Calculated properties

Task: estimate the DFT-PBEsol result for a neutral vacancy on the Ni sublattice (V(Ni)) in RbNiBr₃ (space group #194) (30-atom cell, from the pure elements) (remark: not the ground state).
Answer: defect formation energy 0.96 eV

Task: estimate the DFT (r2SCAN) result for a neutral La-on-Pd antisite defect (La(Pd)) (site 1 of 3) in La₂Pd₄Zn₃In (space group #115) (30-atom cell, from the pure elements).
Answer: defect formation energy 2.10 eV

Q: What does r²SCAN+D3(BJ)-ATM give for a neutral vacancy on the Ti sublattice (V(Ti)) in Ag₂CuTiS₄ (space group #121) (40-atom cell, from the pure elements)?
A: The defect formation energy is 6.88 eV.

Q: What does DFT-PBEsol give for a neutral vacancy on the O sublattice (V(O)) in BaIr₂O₆ (space group #162) (27-atom cell, from the pure elements)?
A: The defect formation energy is 2.85 eV.

Q: What does vdW-DF2 give for a neutral vacancy on the Nb sublattice (v(Nb)) (site 1 of 5) in Nb₁₄VSn (space group #123) (32-atom cell, from the pure elements) (remark: doubtful: it includes the strain energy of another functional's geometry)?
A: The defect formation energy is 1.32 eV.

Q: What does PET-OMat-S (machine-learned potential) give for the neutral H interstitial (Hᵢ) in SrIrSi (space group #129) (24-atom cell, from the pure elements)?
A: The defect formation energy is -0.51 eV.

Task: estimate the hybrid DFT (HSE06) result for a neutral Cl interstitial in BaZnCl4 (space group Pbcn) (24-atom cell, from the pure elements) (remark: doubtful: it includes the strain energy of another functional's geometry).
Answer: defect formation energy 1.20 eV

Task: estimate the DFT (LDA) result for a neutral vacancy on the Ge sublattice (V(Ge)) (9-fold site) in Y₂Ge₃ (space group #71) (25-atom cell, Y-rich) (remark: doubtful: it includes the strain energy of another functional's geometry).
Answer: defect formation energy 0.13 eV

Task: estimate the DFT (r2SCAN) result for a neutral Y vacancy (site 2 of 2) in YIn3 (space group C2/m) (36-atom cell, In-rich).
Answer: defect formation energy 0.13 eV

Q: What does PET-OMat-S+D3(BJ) (machine-learned potential) give for a neutral vacancy on the Ru sublattice (V(Ru)) in skutterudite CeRu₄P₁₂ (34-atom cell, from the pure elements)?
A: The defect formation energy is 5.14 eV.

Task: estimate the r²SCAN+rVV10 result for a neutral Al-on-Ta antisite defect (Al(Ta)) (next to 3 Al, 3 Fe, 9 Mn and 1 Ta) in Ta₃Mn₇FeAl (space group #156) (36-atom cell, from the pure elements) (remark: doubtful: it includes the strain energy of another functional's geometry).
Answer: defect formation energy 0.71 eV

Task: estimate the r²SCAN+D3(BJ) result for neutral interstitial vanadium in VF₃ (space group #221) (32-atom cell, F-rich).
Answer: defect formation energy 14.18 eV

Task: estimate the r²SCAN+D3(BJ)-ATM result for a neutral vacancy on the Cu sublattice (V(Cu)) (site 1 of 3) in Cu₅Ge (space group #12) (36-atom cell, Cu-rich) (remark: doubtful: it includes the strain energy of another functional's geometry).
Answer: defect formation energy 0.97 eV

Q: What does PET-OMAD-S (machine-learned potential) give for a neutral Ni-on-Al antisite (13-fold site) in NiAl4 (space group I4/mmm) (45-atom cell, Al-rich)?
A: The defect formation energy is 0.81 eV.

Q: What does WC give for a neutral Ba vacancy (10-fold site) in Ba3VO5 (space group I4/mcm) (36-atom cell, from the pure elements) (remark: doubtful: it includes the strain energy of another functional's geometry)?
A: The defect formation energy is 2.44 eV.

Q: What does DFT-PBEsol give for the neutral Ar interstitial (Arᵢ) in Nb₄AlGeC₂ (space group #187) (32-atom cell, from the pure elements)?
A: The defect formation energy is 7.50 eV.

Task: estimate the SOGGA result for a neutral vacancy on the Ca sublattice (V(Ca)) in CaPdRuGe₂ (space group #119) (25-atom cell, from the pure elements) (remark: doubtful: it includes the strain energy of another functional's geometry).
Answer: defect formation energy 3.49 eV

Task: estimate the r²SCAN+D3(BJ)-ATM result for a neutral vacancy on the S sublattice (V(S)) in AuAlS₂ (space group #13) (32-atom cell, from the pure elements) (remark: doubtful: it includes the strain energy of another functional's geometry).
Answer: defect formation energy 2.06 eV

Q: What does DFT-PBEsol give for a neutral Ru-on-Ti antisite (8-fold site) in Ti3TaRu2 (space group P4/mmm) (24-atom cell, from the pure elements)?
A: The defect formation energy is 2.78 eV.

Q: What does hybrid DFT (HSE06) give for a neutral In-on-Ga antisite defect (In(Ga)) in In₄Ga₂P₃As₃ (space group #115) (24-atom cell, from the pure elements) (remark: doubtful: it includes the strain energy of another functional's geometry)?
A: The defect formation energy is 0.21 eV.

Q: What does PET-MAD-S 1.6 (machine-learned potential) give for a neutral Ca vacancy in BaCaAu2Sb2 (space group P-3m1) (24-atom cell, from the pure elements)?
A: The defect formation energy is 3.62 eV.

Task: estimate the DFT (r2SCAN) result for a neutral vacancy on the Ga sublattice (V(Ga)) in YMn₂Ga₂C (space group #123) (24-atom cell, from the pure elements).
Answer: defect formation energy 1.52 eV

Q: What does r²SCAN+D3(BJ) give for a neutral Sn-on-Pt antisite defect (Sn(Pt)) (site 2 of 3) in SnPt₃S₄Se₄ (space group #156) (36-atom cell, from the pure elements)?
A: The defect formation energy is -0.04 eV.

Task: estimate the DFT (LDA) result for a neutral Si vacancy in TiIrSi (space group Pnma) (24-atom cell, from the pure elements) (remark: doubtful: it includes the strain energy of another functional's geometry).
Answer: defect formation energy 4.11 eV

Q: What does DFT (r2SCAN) give for a neutral Y vacancy in YAlSi (space group I41md) (30-atom cell, from the pure elements)?
A: The defect formation energy is 3.50 eV.

Q: What does AM05 give for a neutral vacancy on the Pd sublattice (V(Pd)) in Ti₂MoPd (space group #225) (32-atom cell, from the pure elements) (remark: doubtful: it includes the strain energy of another functional's geometry)?
A: The defect formation energy is 3.82 eV.

Task: estimate the MACE-MPA-0 (machine-learned potential) result for a neutral vacancy on the Mo sublattice (V(Mo)) in Mo₃S₃I (space group #148) (28-atom cell, from the pure elements).
Answer: defect formation energy 1.76 eV

Q: What does DFT (r2SCAN) give for a neutral Li-on-Hf antisite defect (Li(Hf)) in Cs₂Li₂HfSe₄ (space group #21) (36-atom cell, from the pure elements)?
A: The defect formation energy is 5.64 eV.

Task: estimate the PBEsol+D3 result for a neutral vacancy on the Te sublattice (V(Te)) in SbTeBr (space group #12) (36-atom cell, from the pure elements) (remark: doubtful: it includes the strain energy of another functional's geometry).
Answer: defect formation energy 1.54 eV

Q: What does DFT-PBEsol give for the neutral H interstitial (Hᵢ) in AgNCO (space group #160) (32-atom cell, from the pure elements) (remark: doubtful: the cell's symmetry or starting geometry may have kept it from a lower structure)?
A: The defect formation energy is 1.73 eV.

Task: estimate the DFT-PBEsol result for a neutral vacancy on the C sublattice (V(C)) (site 4 of 6) in ordered Hf₀.₅Ti₁.₅SiC₃ (space group #156) (48-atom cell, from the pure elements).
Answer: defect formation energy 1.67 eV

Task: estimate the DFT (r2SCAN) result for a neutral N vacancy (site 1 of 2) in Nb8CN3 (space group P-3m1) (48-atom cell, from the pure elements).
Answer: defect formation energy 3.41 eV